DFT results

elementary step cyclo[CH(O)CH2CH2CHCHCH2CH2CH]* → 1,5-COD* + O* over Ru(0001), cod: 1,5-cyclooctadiene by RPBE//rev-vdW-DF2 (remark: not checked against measurements) => Δ_rE for separately adsorbed species -0.89 eV
the reaction MoH(CO)2* → Mo(CO)2* + H* on Mo(110) by rev-vdW-DF2 (remark: this method puts whole depositions too far uphill) => Δ_rE for separately adsorbed species 0.03 eV
methyl-functionalized amorphous SiO2 (model of SiOCH) with 2.8 Si-CH3/nm² and 1.4 OH/nm², reaction Ru(C6H6)(chd) → Ru(C6H6)* + chd (with further changes of bonds; Ru(C6H6)(chd) = (benzene)(1,3-cyclohexadiene)ruthenium), 1.45 nm² cell by HSE06-D3(BJ)//r2SCAN+rVV10 (remark: not checked against measurements; one patch of a glass that a learned potential made; other bonds change too; the slab may have a lower form) => reaction energy including product desorption, relative to the separated reactants 1.41 eV